First-principles data

trigonal YCuIn in #157, Au_Cu defect (next to 3 In and 6 Y), site fraction 1/9; MACE-MPA-0 (machine-learned potential); substitution energy E_sub: -1.00 eV
cubic SrIrSi in #198, Ge_Si defect, site fraction 1/8; r²SCAN; substitution energy E_sub: 0.35 eV